First-principles data

orthorhombic Cs2RbKHf2Mo2N8 (100) in Pca2_1 by r2SCAN => surface energy 1.28 J/m2
Ta2BeB2 in P4/mbm, (201) surface by r2SCAN => surface energy 2.64 J/m2
tetragonal LiCuIn2Te4 (110) in I-4 by r2SCAN => surface energy 0.34 J/m2
ZnBeS2 in P-4m2, (112) surface by r2SCAN => surface energy 0.57 J/m2
rhombohedral RhIrSe3 (11-20) in R3c by r2SCAN+rVV10 => surface energy 1.23 J/m2
SbPo2Te2 in R-3m, (01-15) surface by r2SCAN+rVV10 => surface energy 0.27 J/m2
triclinic Ga3OCl5 (1-10) in P-1 by r2SCAN => surface energy 0.06 J/m2
Ho2Al in Pnma, (102) surface by r2SCAN => surface energy 1.33 J/m2
monoclinic Cu2HgSiTeS3 (110) in Cm by r2SCAN => surface energy 0.33 J/m2
hexagonal DyCuSi (11-24) in P6_3/mmc by r2SCAN => surface energy 1.51 J/m2
La4Ti3O12 in R-3, (10-17) surface by r2SCAN => surface energy 1.10 J/m2
ThSnNSeI in P4/nmm, (118) surface by r2SCAN => surface energy 0.39 J/m2
CdGaAlSiAs4 in I-4, (100) surface by r2SCAN => surface energy 0.91 J/m2
tetragonal Sc2GaGeO2 (101) in P4/mmm by PBEsol => surface energy 1.00 J/m2
KScS2 in R-3m, (10-11) surface by r2SCAN+rVV10 => surface energy 0.68 J/m2
orthorhombic (SF3)(BF4) in I222, (321) face by r2SCAN+rVV10 => surface energy 0.06 J/m2